Simulation summary

r2SCAN+rVV10 run on GaAs(110), with one OH on each top Ga and one H on each top As, gain peak (mostly the antisymmetric C-H stretch of CH3 bonded to Si) in the infrared difference spectrum (after less before, reacting groups only, field normal to the surface, 20 cm-1 line width) of the step O-H* + SiMe3(NMe2) → O-SiMe3* + HNMe2, 1.4 nm² cell (remark: not checked against measurements; the product may have lower forms) finished: IR intensity gained per cell (single-line equivalent at equal height) = 27 km/mol
a mean-field microkinetic model on r2SCAN+rVV10//rev-vdW-DF2 (worse than guessing on published processes) run on thermally activated ALD of Mo on molybdenum (111) with a MoO₂(2,4-pentanedionate)2 half-cycle followed by the Al(CH₃)₃ half-cycle, doses: 10 Pa for 2 s then 100 Pa for 10 s, with 5 s purges, acac: acetylacetonate (remark: this model missed its lab check; the precursor already loosens a ligand as it lands; the model has no sink for the precursor's carbon, so any that stays limits growth; no growth of Mo, with solid C favoured; that may be false, as this functional puts deposition too far uphill; the co-reactant alone keeps depositing its own metal) finished: net Mo loading per cycle at T = 400 °C = 0.00 atoms/nm²
PBEsol on HSE06 geometries run on wurtzite AlN [P63mc], Hf on Al's site next to Si on Al's site, charge +1, spin 1/2, about C1 symmetry, nucleus: Al with 4 N at 1.87 to 1.90 Å, 3.03 Å from the atom with the most spin (remark: sensitive to the k-mesh; the isotropic part lacks core polarization) finished: ²⁷Al Fermi contact coupling A_iso = 47.2 MHz, ²⁷Al anisotropic hyperfine constant b (A∥ = a + 2b) = -0.30 MHz
DFT (r2SCAN) run on a-InGaZnO (In:Ga:Zn = 1:2:1), Ga atom (bonded to 4 O; to 5 O without the defect; 3.90 Å from the defect) at an O vacancy (charge 0; the missing O was bonded to 1 In and 3 Ga; nearest metals Ga at 1.4 Å, In at 2.0 Å, Ga at 2.3 Å, Ga at 2.6 Å and Ga at 3.5 Å) (remark: not checked against measurements; a learned potential made the glass; with the core hole its sign may differ) finished: Ga 1s XPS binding energy shift (initial-state approximation) referenced to the mean of all Ga sites in the defect-free film = 0.51 eV, Ga 1s binding energy shift without final-state effects, relative to the same atom in the absence of the defect = 0.46 eV
DFT (r2SCAN) run on a-InGaO (In:Ga = 1:5), Ga atom (neighbours O at 1.89, 1.91, 1.93, 1.99 and 2.09 Å; nearest metal Ga at 2.94 Å; 4.52 Å from the defect) at an O vacancy holding one H (charge 0; as H on metal; the missing O was bonded to 3 Ga; nearest metals Ga at 1.8 Å, Ga at 2.1 Å, Ga at 2.1 Å, In at 3.2 Å and Ga at 3.4 Å) (remark: not checked against measurements; a learned potential made the glass; it may ionize in a larger cell; this method's Ga and In couplings were 30 to 70% too small in two measured radicals; the isotropic part lacks core polarization; this form is never the stable one in HSE06) finished: ⁶⁹Ga isotropic hyperfine coupling constant = 143 MHz, ⁶⁹Ga principal hyperfine coupling (smallest in magnitude) = 140 MHz, ⁶⁹Ga HFC tensor principal value of intermediate magnitude = 140 MHz, largest-magnitude principal value of the ⁶⁹Ga hyperfine tensor = 150 MHz
DFT (r2SCAN) run on a-InZnO (In:Zn = 2:1), O atom (bonded to 1 In and 2 Zn; 3.16 Å from the defect) at an O vacancy holding one H (charge +1; as H on metal; the missing O was bonded to 3 In and 1 Zn; nearest metals In at 2.0 Å, Zn at 2.2 Å, In at 2.2 Å, In at 2.7 Å and Zn at 3.3 Å) (remark: such values missed their lab check; a learned potential made the glass) finished: ¹⁷O quadrupolar coupling constant C_Q = -2.00 MHz, asymmetry parameter of the nuclear quadrupole interaction = 0.53
DFT (r2SCAN) run on amorphous In-Ga oxide (In:Ga = 1:1), O atom (bonded to 1 In and 2 Ga; 2.93 Å from the defect) at an O vacancy holding one H (charge -1; as H on metal; the missing O was bonded to 1 In and 2 Ga; nearest metals Ga at 1.6 Å, Ga at 1.6 Å, In at 2.3 Å, In at 3.4 Å and Ga at 3.6 Å) (remark: such values missed their lab check; a learned potential made the glass; metals trap two of the electrons, and in HSE06 such forms are almost never as stable as charge +1) finished: ¹⁷O quadrupolar coupling constant C_Q = 5.01 MHz, asymmetry parameter of the nuclear quadrupole interaction = 0.58
transition-state theory on r2SCAN+rVV10 run on hydroxyl-covered β-Ga₂O₃(010) surface bearing 5.8 terminal and 5.8 bridging OH groups nm⁻², reaction O-H* + In(NMe2)3 → O-In(NMe2)2* + HNMe2 (first ligand exchange), in-plane supercell area 1.37 nm² (remark: this method missed its lab check on barriers; a barrierless path may exist; a more strongly bound state lies off this path) finished: lg(k/s⁻¹), adsorbed state → TS, at 100 °C = 10.1, lg(k/s⁻¹), adsorbed state → TS, at 200 °C = 10.8, lg(k/s⁻¹), adsorbed state → TS, at 300 °C = 11.3, lg(k/s⁻¹), adsorbed state → TS, at 400 °C = 11.6
DFT (r2SCAN) run on TiN(001)–amorphous HfO₂–TiN(001) junction, added O atom (bonded to 6 Ti at 2.17 to 2.21 Å; 4.2 Å into the electrode from the electrode's outer plane) at O on N's site (4.2 Å into the electrode from the electrode's outer plane) in a stack (remark: one small model of the interface; the stack has a lower, rebuilt form) finished: Bader partial charge q of oxygen (ground state) = -1.46 e
hybrid DFT (HSE06) run on α-Al2O3 [R-3c], Pt on Al's site, net spin 1 μB at charge -2 and 0 μB at charge -3 (remark: one charge is never the lowest (negative U)) finished: triple acceptor level (-2/-3) above Ev = 6.08 eV, triple acceptor level (-2/-3) below Ec = 2.03 eV
r2SCAN on HSE06 geometries run on hexagonal La₂O₃, Cr substitutional on La, charge 0, spin 3/2, about Cs symmetry, nucleus: O with 1 Cr at 1.94 Å and 3 La at 2.47 to 2.54 Å, 1.94 Å from the atom with the most spin (remark: in a test radical the isotropic part was over 25% off the all-electron value) finished: isotropic ¹⁷O hyperfine constant A_iso = -7.88 MHz, anisotropic part b of the ¹⁷O hyperfine interaction (A∥ = a_iso + 2b) = 2.40 MHz
DFT (r2SCAN) run on a-GaZnO (Ga:Zn = 1:1), Ga atom (neighbours O at 1.79, 1.85 and 1.87 Å; H at 1.64 Å; nearest metal Zn at 3.01 Å; 1.64 Å from the defect) at an O vacancy holding one H (charge 0; as H on metal; the missing O was bonded to 2 Ga and 1 Zn; nearest metals Ga at 1.7 Å, Ga at 1.9 Å, Zn at 2.3 Å, Zn at 3.0 Å and Zn at 3.3 Å) (remark: a learned potential made the glass; it may ionize in a larger cell; this form is never the stable one in HSE06) finished: s-channel spin population in the atom's projector augmented-wave sphere = 0.033 electrons, atomic p spin population (PAW sphere) = 0.046 electrons, atomic d spin population ρd within the PAW radius = 0.005 electrons
r2SCAN with HSE06 band edges run on ordered Mg₀.₂₅Zn₀.₇₅Se [P-43m], Ta substitutional on Zn, chemically ordered alloy, growth conditions giving the lowest formation energy, Δμ(Ta) = -0.07 eV, Δμ(Zn) = -0.24 eV with respect to elemental Ta and Zn (remark: an unsure finite-size correction; not checked against measurements) finished: formation energy at the VBM for charge state +3 = -1.01 eV
r2SCAN+rVV10 run on single N atom adsorbed on Nb(100) finished: shortest distance to an Nb atom at the most stable adsorption site = 2.15 Å, had at the global-minimum site (zero at the clean surface's outermost atom) = 0.61 Å, Bader charge at the lowest-energy site = -1.64 e, adatom spin moment magnitude (Hirshfeld) at the preferred adsorption site = 0.00 μB
r2SCAN ΔSCF on r2SCAN+rVV10 geometries run on hydroxylated (001) face of monoclinic-phase HfO₂ bearing 7.6 bridging OH groups per square nanometer, Al atom (in CH3AlCl; bonded to C and Cl, and to 3 O of the surface) of the adsorbed product of the step O-H* + AlMe2Cl → O-AlMeCl* + CH4, θ = 0.95 nm⁻² (remark: not checked against measurements; the product may have lower forms) finished: Al 2p3/2 CLS (reference: Al bonded to 2 C and Cl in AlMe2Cl gas) = -1.85 eV, initial-state part of the Al 2p3/2 binding-energy shift relative to Al bonded to 2 C and Cl in gas-phase AlMe2Cl = -0.52 eV, Al 2p3/2 CLS final-state contribution (ref. Al bonded to 2 C and Cl, gaseous AlMe2Cl) = -1.33 eV
DFT (r2SCAN) run on a-GaZnO (Ga:Zn = 1:2), Ga atom (bonded to 4 O; 2.87 Å from the defect) at an O vacancy (charge 0; the missing O was bonded to 2 Ga and 1 Zn; nearest metals Zn at 1.5 Å, Ga at 1.9 Å, Ga at 2.4 Å, Ga at 2.9 Å and Zn at 3.2 Å) (remark: such values missed their lab check; a learned potential made the glass; includes a lasting rearrangement of the glass) finished: ⁷¹Ga NMR quadrupolar coupling parameter C_Q = 9.1 MHz, asymmetry parameter of the nuclear quadrupole interaction = 0.70